First-principles data

With PET-OMAD-S (machine-learned potential), we obtain for MgZnO2 [P3m1] (-2.25% biaxial strain in the (0001) plane) a strain energy of 8.030 meV/atom and an average in-plane stress (tensile positive) of -4.856 GPa. Calculations on beta-WSi$_{2}$ (biaxially strained by -3% in the (0001) plane) with MACE-MPA-0+D3(BJ) (machine-learned potential) yield a strain energy of 48.62 meV/atom and an average in-plane stress (tensile positive) of -20.50 GPa. With PBE, we obtain for an isolated sheet of PdPtSe$_{2}$S$_{2}$ (uniaxial strain of +0.75% parallel to the shortest primitive vector) a strain energy of 0.349 meV/atom and a uniaxial stress (tension positive) of 0.385 N/m. Calculations on Sr$_{2}$ZrTiO$_{6}$ [Fm$\bar{3}$m] (+1% [111] uniaxial strain) with PBEsol yield a strain energy of 0.836 meV/atom and a uniaxial stress σ (positive in tension) of 2.118 GPa. With PBE+rVV10L, we obtain for CrMoCN [P3m1] (biaxially strained by +2% in the (0001) plane) (remark: doubtful: it includes the strain energy of another functional's geometry) a strain energy of -1.664 meV/atom. With LDA, we obtain for a sheet of As (+2% biaxial strain in its plane) (remark: doubtful) a strain energy of 8.279 meV/atom. With GFN1-xTB (tight binding), we obtain for ordered InP$_{0.375}$As$_{0.625}$ [Pm] (biaxially strained by +2% in the (001) plane) a strain energy of 6.128 meV/atom and an average in-plane stress (tensile positive) of 1.792 GPa. Calculations on W$_{3}$MoGeSi$_{7}$ [Imm2] (biaxially strained by +2.4% in the (001) plane) with PBEsol (remark: doubtful) yield a strain energy of 23.40 meV/atom. Calculations on TiCoGe [P$\bar{6}$2m] (biaxially strained by +0.75% in the (0001) plane) with MACE-MPA-0 (machine-learned potential) yield a strain energy of 0.864 meV/atom and an average in-plane stress (tensile positive) of 1.304 GPa. With GFN1-xTB (tight binding), we obtain for ordered Sn$_{0.25}$Si$_{0.25}$Ge$_{0.5}$ [I$\bar{4}$2d] (biaxially strained by -2% in the (001) plane) a strain energy of 6.452 meV/atom and an average in-plane stress (tensile positive) of -2.091 GPa. With PET-OMAD-S (machine-learned potential), we obtain for NiAl$_{7}$ [I4/mmm] (biaxially strained by +3.6% in the (001) plane) a strain energy of 17.67 meV/atom and an average in-plane stress (tensile positive) of 4.662 GPa. With PBE, we obtain for ordered Sn$_{0.375}$Si$_{0.125}$Ge$_{0.5}$ [Cm] (biaxially strained by +1% in the (001) plane) a strain energy of 1.419 meV/atom and an average in-plane stress (tensile positive) of 0.909 GPa. Calculations on monoclinic WO$_{3}$ [P2$_{1}$/c] (biaxially strained by +1.2% in the (100) plane) with MACE-MPA-0 (machine-learned potential) (remark: doubtful) yield a strain energy of 1.759 meV/atom and an average in-plane stress (tensile positive) of 2.256 GPa. With PET-OMat-S (machine-learned potential), we obtain for FePtGe$_{2}$ [P2$_{1}$] (biaxially strained by +1.2% in the (001) plane) a strain energy of 1.051 meV/atom and an average in-plane stress (tensile positive) of 0.875 GPa. With PBE, we obtain for In$_{7}$GaP$_{4}$As$_{4}$ [Pmm2] (biaxially strained by -0.8% in the (001) plane) a strain energy of 0.918 meV/atom and an average in-plane stress (tensile positive) of -0.653 GPa. With CHGNet 0.3.0 (machine-learned potential), we obtain for LiMg [P$\bar{6}$m2] (+1.5% (10$\bar{1}$0) biaxial strain, out-of-plane dimension fixed) a strain energy of 1.399 meV/atom and an average in-plane stress (tensile positive) of 0.716 GPa. With MACE-MPA-0+D3(BJ) (machine-learned potential), we obtain for Ba$_{2}$CaTi$_{3}$O$_{9}$ [Amm2] (biaxially strained by -0.75% in the (001) plane) a strain energy of 1.557 meV/atom and an average in-plane stress (tensile positive) of -2.690 GPa. With MACE-MPA-0 (machine-learned potential), we obtain for ScCu2InO4 [C2/m] (+3% biaxial strain in the (010) plane) a strain energy of 18.13 meV/atom and an average in-plane stress (tensile positive) of 6.909 GPa. Calculations on Mn$_{3}$GaN [P4/mmm] (biaxially strained by -3% in the (001) plane) with MACE-MPA-0 (machine-learned potential) (remark: not the ground state) yield a strain energy of 20.29 meV/atom and an average in-plane stress (tensile positive) of -11.45 GPa. With r2SCAN, we obtain for CdHgSSe [R3m] (under uniaxial strain of -1.5% in the [0001] direction, other dimensions fixed) a strain energy of 1.847 meV/atom and a uniaxial stress σ (positive in tension) of -1.298 GPa. With PBEsol, we obtain for CuPt-ordered InP$_{0.5}$As$_{0.5}$ [R3m] (+1% [0001] uniaxial strain) a strain energy of 0.777 meV/atom and a uniaxial stress σ (positive in tension) of 0.954 GPa. Calculations on luzonite-type In$_{0.25}$Ga$_{0.75}$As (biaxially strained by -1.2% in the (001) plane) with HSE06+D3(BJ)-ATM (remark: doubtful: it includes the strain energy of another functional's geometry) yield a strain energy of -0.911 meV/atom. With PET-MAD-S 1.6 (machine-learned potential), we obtain for Ta$_{2}$NbN$_{3}$ [P$\bar{6}$] (biaxially strained by +1% in the (10$\bar{1}$0) plane) a strain energy of 3.295 meV/atom and an average in-plane stress (tensile positive) of 4.895 GPa. With SevenNet-0+D3(BJ) (machine-learned potential), we obtain for HfZr3S2Se6 [Pm] (+3% uniaxial strain along [010], other dimensions held) a strain energy of 6.174 meV/atom and a uniaxial stress σ (positive in tension) of 2.701 GPa.